Hg2AsF6 [C2/m], r2SCAN structure, axes a < c < b by LAK (remark: without dispersion, so weakly bound layers or chains may lie too far apart) → resistivity scaling figure of merit ρλ (constant-λ approximation, from orientation-averaged σ) 55.3 ×10⁻¹⁶ Ω m²
am-InGaZnO4 with a surface OH concentration of 6.9 per nm², Cl atom (in Cl4HOSi2; bonded to Si; one of 4 alike) of the adsorbed product of the step O-Si(SiCl3)Cl2* + H2O → O-Si(SiCl3)Cl(OH)* + HCl (earlier: Si2Cl6 binds at O-H and loses Cl as HCl; SiCl3 = trichlorosilyl), surface coverage 0.86 nm⁻² by PBEsol ΔSCF on r2SCAN+rVV10 geometries (remark: not checked against measurements; one small patch, and a learned potential made the glass; the surface is metastable, as it has a lower form; the product may have lower forms) → Cl 2p3/2 XPS chemical shift referenced to the Cl atom bonded to Si in the free Si2Cl6 molecule -1.39 eV
aqueous-phase [RuF(H2O)5]2+, doublet state, octahedral geometry by B3LYP-D4/C-PCM with no outer waters → O-H bond distance (most positive H) 0.974 Å, vibrational zero-point energy 342.5 kJ mol⁻¹, ruthenium coordination number (CN) 6
bare rutile-phase TiO2 (110) substrate, adsorbed product of the step Hf(NMe2)4 → Hf(NMe2)3* + NMe2*, surface coverage 0.87 nm⁻² by r2SCAN on r2SCAN+rVV10 geometries (remark: the product may have lower forms) → adsorbate-induced VL shift vs. the surface before adsorption -1.48 eV
gaseous Sn(O2CH), name: (formato)tin by B2GP-PLYP-D3(BJ)//ωB97X-D3(BJ) (remark: not checked against measurements) → vertical ionization energy 6.95 eV, adiabatic ionisation potential (AIP) 6.87 eV, E(neutral) − E(anion) with both at the neutral equilibrium geometry 0.46 eV, adiabatic electron affinity including structural rearrangement of the anion 0.95 eV, vertical electron detachment energy of the rearranged anion 1.46 eV
the gas-phase dissociation FeCl2(CO)4⁺ → FeCl2(CO)3 + CO⁺ by ωB97M-V//ωB97X-D3(BJ) (remark: not checked against measurements; a ground state's spin is unsure) → ΔE of dissociation at 0 K 5.73 eV
amorphous SiO2 with 4.1 OH per nm², band of the Hf-N stretch of N bonded to two C and Hf (mixed with the skeletal bend at N bonded to two C and Hf; rock of CH3 bonded to N; the 3rd highest in wavenumber of 3 such; one mode per cell) at the reacting site after the step O-H* + Hf(NEtMe)4 → O-Hf(NEtMe)3* + HNEtMe, 1.5 nm² cell by rev-vdW-DF2 (remark: such values missed their lab check in r2SCAN+rVV10; one small patch, and a learned potential made the glass; the product may have lower forms) → harmonic frequency 476 cm^-1
clean Si(001)-(2×1) apart from the reaction site, reaction PH2* → PH* + H* (decomposition of an adsorbed fragment; the group's H moves to a surface Si atom that is two bonds from its site, and its P atom bonds to a surface Si atom that is two bonds from its site) at the two atoms of one dimer (Ge-PH2 and Ge-H), A = 2.36 nm² per surface cell by RPBE//r2SCAN+rVV10 (remark: r2SCAN+rVV10 missed its lab check on barriers; a bare dimer is flat rather than buckled in some state) → activation energy 1.02 eV, activation energy for the back reaction 1.15 eV
gas-phase dissociative electron attachment e⁻ + GeH2(iPr) → GeH(iPr)⁻ + H by ωB97M-V//ωB97X-D3(BJ) (remark: not checked against measurements) → thermochemical reaction threshold ΔE(0 K) 1.50 eV
the gas-phase addition WOF4 + CH3OH → W(CH3O)(OH)F4 by transition-state theory with Eckart tunneling on PW6B95-D3(BJ)//ωB97X-D3(BJ) (ωB97X-V for some structures) (remark: not checked against measurements; may be far slower at low pressure) → log₁₀[k∞(100 °C)/(cm³ molec⁻¹ s⁻¹)] -20.3, log₁₀[k∞(200 °C)/(cm³ molec⁻¹ s⁻¹)] -19.1, log₁₀[k∞(300 °C)/(cm³ molec⁻¹ s⁻¹)] -18.3, log₁₀[k∞(400 °C)/(cm³ molec⁻¹ s⁻¹)] -17.6
CaCu5-type YCu5 [P6/mmm], r2SCAN structure by HSE → average Fermi velocity 8.69 ×10⁵ m/s
Si (Fd-3m) with B on 1.56% of the Si sites (7.7×10²⁰ cm⁻³), periodic array of neutral dopants, at the undoped r2SCAN lattice by r²SCAN (remark: not checked against measurements) → spin-orbit-induced change in the band-filling energy Ev − EF of the undoped host at equivalent rigid-band hole doping 0.015 eV
T-phase (P42/nmc) HfO2 (112) film with 4 layers of metal ions and vacuum on both sides, indices defined for lattice constants 3.6, 3.6, 5.2 Å, nothing adsorbed by one-shot HSE06 on r2SCAN+rVV10 orbitals and geometries (remark: not checked against measurements; the film left that phase as it relaxed, and what it became depends on the search; the k-mesh can miss a band edge) → ionization energy averaged over both surfaces 6.43 eV, electron affinity E_vac − EC (avg. of both sides) 1.30 eV, theoretical energy gap (counting any surface states) 5.1 eV
HfRuSi [Ima2], after r2SCAN structural relaxation, unit cell with c < a < b by r2SCAN + Boltzmann transport with a constant mean free path (remark: this method missed its lab check; so anisotropic that a polycrystal's value can lie far from the mean) → weak-field ordinary Hall coefficient at 295 K with the magnetic field along the a axis 14.8 ×10⁻¹⁰ m³/C, 295 K ordinary Hall coeff. (low field, B along b, − for electrons, + for holes) 3.70 ×10⁻¹⁰ m³/C, 295 K low-field ordinary Hall coefficient (B along c, electrons negative, holes positive) -0.102 ×10⁻¹⁰ m³/C, direction-averaged initial slope dρ_H/dB of the ordinary Hall resistivity at 295 K (negative if electron-like) 6.12 ×10⁻¹⁰ m³/C
bare Ru(0001), Hf atom (in C13H17HfO; bonded to O and 10 C, and to 2 Ru of the surface) of reacted Hf(MeCp)2Me(OMe) (split into C13H17HfO (on Ru) and CH3 (on Ru)), coverage 0.63 per nm² by RPBE ΔSCF on r2SCAN+rVV10 geometries (remark: its lab check passed, but had no case like this; its calibration, in a metal, may not carry over; other products may be lower; less sure for a transition metal in a compound) → Hf 4f7/2 core-level binding energy (CLBE, Fermi-level reference, aligned to one measured peak) 15.65 eV
shorted SrVO3(001)/BaTiO3(001)/SrVO3(001) MFM stack (tetragonal P4mm ferroelectric, SrO electrode termination), monodomain ferroelectric of 17 cation planes with TiO2 terminations, cubic-perovskite-type SrVO3 epitaxially strained to it, atomically sharp interfaces by r2SCAN+rVV10 (remark: not checked against measurements; carriers spilled into the film in r2SCAN+rVV10, so barriers and fields reflect a pinned band edge, not the interface) → normal component of the zero-field polarisation for the structure at the film's mid-thickness 26.2 μC/cm2